First-principles data

monoclinic Cd3AgBr8 in C2/m | HSE06 hybrid DFT | calculated lowest direct bandgap 0.58 eV
hexagonal Au4MgCa in P6/mmm | HSE06 hybrid DFT | calculated electronic band gap 0.00 eV
rhombohedral Zn9Ag2Sc in R-3m | r2SCAN meta-GGA | bare intraband plasma frequency ħω_p 3.47 eV | minimum Drude plasma frequency over polarization directions 3.39 eV | energy of the lowest plasmon mode 11.74 eV | solar absorptance α_s (opaque) 37 % | T_vis of a 10 nm film 15 % | width of the hyperbolic region 0.00 eV
tetragonal U6Pd4Rb2Se17 in P4/mnc | r2SCAN+rVV10 | E_form -1.26 eV per atom
C14H14Cl2N2OZn in P-1 | r2SCAN+rVV10 | V_zz(Zn) 4.46 ×10²¹ V/m² | EFG asymmetry parameter η at the Zn site 0.89 | magnitude of C_Q(Zn) 13.1 MHz | maximum zinc nuclear quadrupole resonance (NQR) frequency 3.54 MHz | V_zz(O) 16.4 ×10²¹ V/m² | EFG asymmetry parameter η at the O site 0.60
Y3TiBi5 in P63/mcm | r2SCAN+rVV10 | E_form -0.76 eV per atom
tetragonal PdNbZr in P4/nmm | r2SCAN meta-GGA | magnitude of C_Q(Nb) 52.5 MHz | maximum niobium nuclear quadrupole resonance (NQR) frequency 8.74 MHz | V_zz(Pd) -8.10 ×10²¹ V/m² | EFG asymmetry parameter η at the Pd site 0.00 | magnitude of C_Q(Pd) 129 MHz | maximum palladium nuclear quadrupole resonance (NQR) frequency 38.8 MHz
orthorhombic Al5Ni3La2 in Ibam | r2SCAN meta-GGA | volume per atom 18.1 Å3/atom
trigonal Tl3ScB2O6 in P-3m1 | r2SCAN meta-GGA | conduction-band density-of-states effective mass 2.6 m₀ | effective density of states at the conduction band edge at 300 K 1.1e+20 cm⁻³ | ΔE to next CB 0.21 eV | hole effective mass m_h* 2.6 m₀ | valence-band density-of-states effective mass 4.5 m₀ | hole effective density of states (Nv) at 300 K 2.4e+20 cm⁻³
tetragonal Fe3B in P42/n | r2SCAN meta-GGA | E_form -0.17 eV per atom
monoclinic CrPb2SrCl8 in P2/m | r2SCAN+U+rVV10 shifted to the HSE06 gap | n(0) 1.84 | electronic contribution to the dielectric constant 3.38 | refractive index at a wavelength of 589 nm 1.88 | double refraction at long wavelengths 0.040 | birefringence Δn at 589 nm 0.041 | Abbe value 30
tetragonal NpULi2N4 in I-4m2 | r2SCAN shifted to the HSE06 gap | ordinary-ray index of refraction at a wavelength of 589 nm 3.47 | index of refraction along c at a wavelength of 589 nm 4.14